Relaxed structures from a DFT study of the reaction Si-H* + AlMe3 → Si-Me* + AlHMe2 (ligand's swap with surface hydrogen) on Si(100)-(2×1), with one H on each dimer atom

They can include metastable forms, forms that only their symmetry keeps from distorting, and reference structures, such as a clean host or a free molecule. Many lattices were held, and may come from another functional. Learned potentials proposed many of the starting structures, and made any amorphous part.

A slab (1 Al, 3 C, 33 H and 56 Si atoms), relaxed in r2SCAN+rVV10 with the first 32 atoms held:
93
Lattice="10.8715 0 0 0 10.8715 0 0 0 27.5" pbc="T T F"
H 0.806 0.806 6.005
H 6.239 0.804 6
H 1.912 1.912 6.005
H 7.35 1.914 6
H 3.524 3.524 6.005
H 8.957 3.522 6
H 4.63 4.63 6.005
H 10.068 4.632 6
H 0.804 6.239 6
H 6.242 6.242 6.005
H 7.348 7.348 6.005
H 1.914 7.35 6
H 3.522 8.957 6
H 8.959 8.959 6.005
H 4.632 10.068 6
H 10.066 10.066 6.005
Si 0 0 6.928
Si 5.436 0 6.928
Si 2.718 2.718 6.928
Si 8.154 2.718 6.928
Si 0 5.436 6.928
Si 5.436 5.436 6.928
Si 2.718 8.154 6.928
Si 8.154 8.154 6.928
Si 4.077 1.359 8.287
Si 9.513 1.359 8.287
Si 1.359 4.077 8.287
Si 6.795 4.077 8.287
Si 4.077 6.795 8.287
Si 9.513 6.795 8.287
Si 1.359 9.513 8.287
Si 6.795 9.513 8.287
Si 8.131 0.024 9.642
Si 5.461 2.695 9.641
Si 10.847 2.741 9.642
Si 8.177 5.41 9.639
Si 2.696 5.459 9.642
Si 0.025 8.131 9.643
Si 5.413 8.176 9.642
Si 2.739 10.848 9.641
Si 1.357 1.359 10.914
Si 4.08 4.078 10.913
Si 6.793 6.788 10.91
Si 9.515 9.515 10.915
Si 6.799 1.362 11.082
Si 9.51 4.075 11.082
Si 1.36 6.795 11.082
Si 4.075 9.513 11.078
Si 0 0.002 12.236
Si 2.72 2.718 12.221
Si 5.439 5.434 12.234
Si 8.157 8.144 12.216
Si 5.432 0.006 12.473
Si 8.151 2.724 12.492
Si 0 5.432 12.479
Si 2.72 8.154 12.483
Si 9.6 1.3 13.734
Si 4 1.439 13.715
Si 1.44 4 13.711
Si 6.716 4.157 13.739
Si 4.156 6.719 13.722
Si 9.433 6.865 13.716
Si 6.859 9.424 13.692
Si 1.288 9.59 13.724
Si 2.222 0.505 14.941
Si 0.529 2.216 14.947
Si 4.918 3.225 14.944
Si 3.221 4.932 14.936
Si 5.945 7.651 14.94
Si 10.376 8.643 14.937
Si 8.674 10.335 14.872
Si 7.648 5.95 14.95
H 2.608 0.13 16.332
H 0.18 2.612 16.338
H 8.107 2.647 16.256
H 5.267 2.835 16.339
H 2.835 5.309 16.327
H 8.031 5.594 16.345
H 5.571 8.051 16.327
H 10.726 8.281 16.34
H 8.193 10.639 16.27
C 8.213 2.596 17.349
H 0.113 0.298 17.553
H 9.059 3.244 17.604
H 7.31 3.057 17.764
Al 8.461 0.749 17.989
H 5.992 10.85 18.112
C 10.275 0.104 18.367
H 10.312 9.903 18.583
H 7.057 9.551 18.666
C 6.907 10.636 18.676
H 10.685 0.618 19.247
H 6.702 0.043 19.718

A slab (1 Al, 3 C, 33 H and 56 Si atoms), relaxed in r2SCAN+rVV10 with the first 32 atoms held:
93
Lattice="10.8715 0 0 0 10.8715 0 0 0 27.5" pbc="T T F"
H 0.806 0.806 6.005
H 6.239 0.804 6
H 1.912 1.912 6.005
H 7.35 1.914 6
H 3.524 3.524 6.005
H 8.957 3.522 6
H 4.63 4.63 6.005
H 10.068 4.632 6
H 0.804 6.239 6
H 6.242 6.242 6.005
H 7.348 7.348 6.005
H 1.914 7.35 6
H 3.522 8.957 6
H 8.959 8.959 6.005
H 4.632 10.068 6
H 10.066 10.066 6.005
Si 0 0 6.928
Si 5.436 0 6.928
Si 2.718 2.718 6.928
Si 8.154 2.718 6.928
Si 0 5.436 6.928
Si 5.436 5.436 6.928
Si 2.718 8.154 6.928
Si 8.154 8.154 6.928
Si 4.077 1.359 8.287
Si 9.513 1.359 8.287
Si 1.359 4.077 8.287
Si 6.795 4.077 8.287
Si 4.077 6.795 8.287
Si 9.513 6.795 8.287
Si 1.359 9.513 8.287
Si 6.795 9.513 8.287
Si 8.129 0.025 9.644
Si 5.461 2.693 9.645
Si 10.846 2.739 9.637
Si 8.175 5.411 9.643
Si 2.696 5.457 9.64
Si 0.021 8.132 9.641
Si 5.415 8.179 9.637
Si 2.743 10.85 9.643
Si 1.351 1.357 10.911
Si 4.078 4.076 10.917
Si 6.797 6.801 10.912
Si 9.51 9.515 10.915
Si 6.796 1.36 11.091
Si 9.5 4.058 11.078
Si 1.36 6.794 11.074
Si 4.096 9.524 11.076
Si 10.864 0.003 12.233
Si 2.71 2.715 12.224
Si 5.438 5.443 12.227
Si 8.149 8.161 12.232
Si 8.156 2.699 12.507
Si 10.861 5.42 12.453
Si 2.733 8.164 12.453
Si 5.455 10.87 12.503
Si 3.987 1.424 13.72
Si 1.412 3.997 13.702
Si 6.729 4.166 13.724
Si 4.155 6.741 13.702
Si 9.44 6.851 13.686
Si 1.302 9.584 13.687
Si 9.578 1.248 13.761
Si 6.902 9.447 13.757
Si 2.196 0.5 14.936
Si 0.502 2.208 14.938
Si 4.871 3.279 14.852
Si 3.178 4.974 14.902
Si 7.653 5.96 14.937
Si 5.943 7.652 14.938
Si 10.411 8.613 14.881
Si 8.714 10.307 15.012
H 6.749 1.345 15.384
H 2.556 0.112 16.329
H 0.151 2.594 16.338
H 5.105 3.046 16.344
H 2.828 5.324 16.311
H 8.044 5.603 16.33
H 5.561 8.007 16.338
H 10.811 8.214 16.266
Al 6.388 1.757 16.904
C 8.476 10.544 16.88
H 8.751 0.685 17.192
H 8.468 3.272 17.22
H 7.448 10.325 17.188
H 4.803 10.617 17.332
H 9.124 9.855 17.428
C 7.593 3.005 17.823
C 5.137 0.62 17.901
H 7.098 3.943 18.095
H 4.236 1.164 18.205
H 5.606 0.252 18.821
H 7.959 2.561 18.756

A slab (1 Al, 3 C, 33 H and 56 Si atoms), relaxed in r2SCAN+rVV10 with the first 32 atoms held:
93
Lattice="10.8715 0 0 0 10.8715 0 0 0 27.5" pbc="T T F"
H 0.806 0.806 6.005
H 6.239 0.804 6
H 1.912 1.912 6.005
H 7.35 1.914 6
H 3.524 3.524 6.005
H 8.957 3.522 6
H 4.63 4.63 6.005
H 10.068 4.632 6
H 0.804 6.239 6
H 6.242 6.242 6.005
H 7.348 7.348 6.005
H 1.914 7.35 6
H 3.522 8.957 6
H 8.959 8.959 6.005
H 4.632 10.068 6
H 10.066 10.066 6.005
Si 0 0 6.928
Si 5.436 0 6.928
Si 2.718 2.718 6.928
Si 8.154 2.718 6.928
Si 0 5.436 6.928
Si 5.436 5.436 6.928
Si 2.718 8.154 6.928
Si 8.154 8.154 6.928
Si 4.077 1.359 8.287
Si 9.513 1.359 8.287
Si 1.359 4.077 8.287
Si 6.795 4.077 8.287
Si 4.077 6.795 8.287
Si 9.513 6.795 8.287
Si 1.359 9.513 8.287
Si 6.795 9.513 8.287
Si 8.13 0.024 9.642
Si 5.46 2.694 9.642
Si 10.847 2.741 9.641
Si 8.177 5.412 9.641
Si 2.696 5.458 9.642
Si 0.023 8.131 9.642
Si 5.413 8.178 9.641
Si 2.741 10.849 9.641
Si 1.359 1.36 10.912
Si 4.078 4.075 10.914
Si 6.794 6.794 10.911
Si 9.511 9.514 10.914
Si 6.795 1.359 11.084
Si 9.509 4.073 11.08
Si 1.36 6.794 11.079
Si 4.08 9.516 11.079
Si 0.001 0.001 12.228
Si 2.72 2.715 12.227
Si 5.44 5.433 12.227
Si 8.152 8.152 12.227
Si 5.433 0.006 12.486
Si 8.148 2.72 12.488
Si 10.87 5.43 12.474
Si 2.724 8.155 12.473
Si 9.599 1.296 13.724
Si 3.998 1.44 13.73
Si 1.433 3.998 13.712
Si 6.713 4.155 13.731
Si 4.156 6.72 13.71
Si 9.434 6.859 13.71
Si 6.857 9.426 13.722
Si 1.294 9.591 13.71
Si 2.213 0.502 14.944
Si 0.52 2.21 14.944
Si 4.911 3.241 14.942
Si 3.213 4.941 14.926
Si 7.651 5.941 14.944
Si 5.943 7.633 14.943
Si 10.391 8.635 14.918
Si 8.694 10.33 14.875
H 2.574 0.117 16.337
H 5.423 0.158 16.256
H 0.157 2.59 16.338
H 7.989 2.722 16.254
H 5.26 2.892 16.345
H 2.831 5.324 16.316
H 8.034 5.579 16.338
H 5.561 7.996 16.336
H 10.737 8.288 16.327
H 8.393 10.628 16.324
C 5.619 0.133 17.336
C 8.013 2.53 17.335
H 9.026 2.757 17.68
H 5.395 9.99 17.681
Al 7.444 0.704 17.793
H 4.875 0.799 17.789
H 7.345 3.276 17.784
H 8.312 9.465 19.015
H 9.564 10.714 18.999
C 8.486 10.543 19.094
H 8.214 10.828 20.119

A slab (1 Al, 3 C, 33 H and 56 Si atoms), relaxed in r2SCAN+rVV10 with the first 32 atoms held:
93
Lattice="10.8715 0 0 0 10.8715 0 0 0 27.5" pbc="T T F"
H 0.806 0.806 6.005
H 6.239 0.804 6
H 1.912 1.912 6.005
H 7.35 1.914 6
H 3.524 3.524 6.005
H 8.957 3.522 6
H 4.63 4.63 6.005
H 10.068 4.632 6
H 0.804 6.239 6
H 6.242 6.242 6.005
H 7.348 7.348 6.005
H 1.914 7.35 6
H 3.522 8.957 6
H 8.959 8.959 6.005
H 4.632 10.068 6
H 10.066 10.066 6.005
Si 0 0 6.928
Si 5.436 0 6.928
Si 2.718 2.718 6.928
Si 8.154 2.718 6.928
Si 0 5.436 6.928
Si 5.436 5.436 6.928
Si 2.718 8.154 6.928
Si 8.154 8.154 6.928
Si 4.077 1.359 8.287
Si 9.513 1.359 8.287
Si 1.359 4.077 8.287
Si 6.795 4.077 8.287
Si 4.077 6.795 8.287
Si 9.513 6.795 8.287
Si 1.359 9.513 8.287
Si 6.795 9.513 8.287
Si 8.129 0.022 9.642
Si 5.458 2.693 9.641
Si 10.849 2.742 9.641
Si 8.177 5.416 9.641
Si 2.694 5.458 9.642
Si 0.022 8.129 9.642
Si 5.413 8.179 9.642
Si 2.744 10.848 9.64
Si 1.366 1.362 10.91
Si 4.075 4.074 10.913
Si 6.796 6.798 10.915
Si 9.51 9.511 10.915
Si 6.791 1.355 11.081
Si 9.512 4.081 11.078
Si 1.359 6.796 11.082
Si 4.077 9.514 11.082
Si 2.72 2.716 12.235
Si 5.435 5.434 12.219
Si 8.152 8.155 12.238
Si 0.01 10.869 12.215
Si 5.429 0.004 12.491
Si 8.147 2.723 12.469
Si 0 5.437 12.483
Si 2.719 8.155 12.48
Si 9.601 1.296 13.688
Si 3.996 1.438 13.739
Si 1.433 4 13.722
Si 6.714 4.154 13.711
Si 4.155 6.714 13.709
Si 9.434 6.868 13.729
Si 6.852 9.427 13.735
Si 1.287 9.595 13.717
Si 0.501 2.211 14.939
Si 4.929 3.236 14.942
Si 3.224 4.933 14.934
Si 7.646 5.928 14.942
Si 5.937 7.623 14.948
Si 10.38 8.655 14.94
Si 8.687 10.359 14.871
Si 2.202 0.509 14.951
H 5.488 0.009 16.237
H 2.559 0.126 16.346
H 0.097 2.584 16.326
H 5.319 2.889 16.337
H 2.849 5.321 16.325
H 8.02 5.533 16.33
H 5.537 7.968 16.338
H 10.742 8.311 16.344
H 8.38 10.853 16.265
H 7.977 8.036 17.341
C 5.546 10.785 17.331
H 4.881 9.956 17.6
H 5.111 0.831 17.742
Al 7.389 10.492 17.964
C 8.021 8.655 18.245
H 8.136 2.083 18.292
H 9.051 8.608 18.615
H 9.454 0.986 18.726
C 8.368 1.122 18.764
H 7.39 8.142 18.983
H 8.102 1.223 19.824

A slab (1 Al, 3 C, 33 H and 56 Si atoms), relaxed in r2SCAN+rVV10 with the first 32 atoms held:
93
Lattice="10.8715 0 0 0 10.8715 0 0 0 27.5" pbc="T T F"
H 0.806 0.806 6.006
H 6.239 0.804 6
H 1.912 1.912 6.006
H 7.35 1.914 6
H 3.524 3.524 6.006
H 8.957 3.522 6
H 4.63 4.63 6.006
H 10.068 4.632 6
H 0.804 6.239 6
H 6.242 6.242 6.006
H 7.348 7.348 6.006
H 1.914 7.35 6
H 3.522 8.957 6
H 8.959 8.959 6.006
H 4.632 10.068 6
H 10.066 10.066 6.006
Si 0 0 6.928
Si 5.436 0 6.928
Si 2.718 2.718 6.928
Si 8.154 2.718 6.928
Si 0 5.436 6.928
Si 5.436 5.436 6.928
Si 2.718 8.154 6.928
Si 8.154 8.154 6.928
Si 4.077 1.359 8.287
Si 9.513 1.359 8.287
Si 1.359 4.077 8.287
Si 6.795 4.077 8.287
Si 4.077 6.795 8.287
Si 9.513 6.795 8.287
Si 1.359 9.513 8.287
Si 6.795 9.513 8.287
Si 8.13 0.024 9.643
Si 5.46 2.693 9.643
Si 10.848 2.74 9.641
Si 8.177 5.412 9.642
Si 2.696 5.458 9.642
Si 0.023 8.131 9.643
Si 5.414 8.178 9.641
Si 2.742 10.849 9.642
Si 1.36 1.36 10.913
Si 4.078 4.075 10.914
Si 6.795 6.795 10.913
Si 9.511 9.513 10.915
Si 6.796 1.358 11.085
Si 9.509 4.073 11.08
Si 1.361 6.794 11.079
Si 4.081 9.516 11.08
Si 0.001 0 12.228
Si 2.721 2.715 12.228
Si 5.44 5.434 12.226
Si 8.153 8.153 12.23
Si 5.434 0.006 12.489
Si 8.148 2.719 12.489
Si -0.001 5.429 12.473
Si 2.725 8.155 12.474
Si 9.599 1.295 13.725
Si 3.999 1.44 13.731
Si 1.433 3.999 13.712
Si 6.714 4.155 13.729
Si 4.157 6.719 13.711
Si 9.435 6.858 13.711
Si 6.858 9.427 13.728
Si 1.295 9.591 13.71
Si 2.213 0.503 14.944
Si 0.52 2.21 14.944
Si 4.913 3.243 14.941
Si 3.214 4.941 14.926
Si 7.652 5.939 14.944
Si 5.944 7.631 14.944
Si 10.393 8.633 14.919
Si 8.697 10.328 14.88
H 5.43 0.176 16.19
H 2.572 0.117 16.338
H 0.158 2.591 16.337
H 7.99 2.718 16.256
H 5.265 2.897 16.343
H 2.835 5.322 16.318
H 8.036 5.575 16.337
H 5.561 7.988 16.339
H 10.743 8.284 16.327
H 8.403 10.63 16.331
C 5.598 0.14 17.275
C 8.012 2.518 17.336
H 5.359 9.996 17.606
H 4.846 0.808 17.715
H 9.03 2.721 17.683
Al 7.412 0.701 17.785
H 7.359 3.272 17.793
H 8.209 9.466 19.059
C 8.39 10.543 19.136
H 9.472 10.704 19.091
H 8.071 10.842 20.143

A slab (1 C, 26 H and 56 Si atoms), relaxed in r2SCAN+rVV10 with the first 32 atoms held:
83
Lattice="10.8715 0 0 0 10.8715 0 0 0 27.5" pbc="T T F"
H 0.806 0.806 6.005
H 6.239 0.804 6
H 1.912 1.912 6.005
H 7.35 1.914 6
H 3.524 3.524 6.005
H 8.957 3.522 6
H 4.63 4.63 6.005
H 10.068 4.632 6
H 0.804 6.239 6
H 6.242 6.242 6.005
H 7.348 7.348 6.005
H 1.914 7.35 6
H 3.522 8.957 6
H 8.959 8.959 6.005
H 4.632 10.068 6
H 10.066 10.066 6.005
Si 0 0 6.928
Si 5.436 0 6.928
Si 2.718 2.718 6.928
Si 8.154 2.718 6.928
Si 0 5.436 6.928
Si 5.436 5.436 6.928
Si 2.718 8.154 6.928
Si 8.154 8.154 6.928
Si 4.077 1.359 8.287
Si 9.513 1.359 8.287
Si 1.359 4.077 8.287
Si 6.795 4.077 8.287
Si 4.077 6.795 8.287
Si 9.513 6.795 8.287
Si 1.359 9.513 8.287
Si 6.795 9.513 8.287
Si 8.13 0.023 9.641
Si 5.459 2.695 9.641
Si 10.848 2.741 9.642
Si 8.177 5.412 9.641
Si 2.695 5.459 9.642
Si 0.024 8.129 9.641
Si 5.413 8.177 9.641
Si 2.741 10.848 9.642
Si 1.358 1.358 10.914
Si 4.077 4.076 10.914
Si 6.796 6.795 10.913
Si 9.513 9.511 10.911
Si 6.795 1.36 11.08
Si 9.513 4.077 11.081
Si 1.359 6.794 11.082
Si 4.076 9.511 11.081
Si 2.717 2.717 12.226
Si 5.437 5.435 12.227
Si 8.157 8.152 12.226
Si -0.001 10.867 12.226
Si 8.156 2.716 12.48
Si 0 5.435 12.483
Si 2.718 8.152 12.483
Si 5.437 10.868 12.479
Si 9.582 1.267 13.717
Si 4 1.433 13.716
Si 1.435 3.997 13.721
Si 6.721 4.153 13.718
Si 4.156 6.716 13.72
Si 9.438 6.874 13.722
Si 6.884 9.44 13.716
Si 1.28 9.586 13.72
Si 2.208 0.506 14.934
Si 0.501 2.204 14.93
Si 4.931 3.222 14.932
Si 3.227 4.926 14.937
Si 7.647 5.944 14.936
Si 5.947 7.65 14.932
Si 10.352 8.674 14.935
Si 8.641 10.381 14.981
H 2.59 0.132 16.329
H 0.127 2.581 16.327
H 5.312 2.84 16.325
H 2.85 5.304 16.331
H 8.02 5.564 16.331
H 5.569 8.026 16.328
H 10.738 8.289 16.327
C 8.138 0.005 16.742
H 8.38 1.054 16.932
H 7.063 10.741 16.89
H 8.661 10.268 17.483

A free molecule (1 Al, 2 C and 7 H atoms), relaxed in r2SCAN+rVV10:
10
pbc="F F F"
H 0.404 -0.235 -2.239
Al 0.136 -0.082 -0.678
C -1.119 -1.301 0.178
H -0.917 -2.345 -0.084
H -2.141 -1.103 -0.169
H -1.131 -1.226 1.269
C 1.048 1.341 0.291
H 2.126 1.337 0.097
H 0.69 2.323 -0.039
H 0.904 1.291 1.374
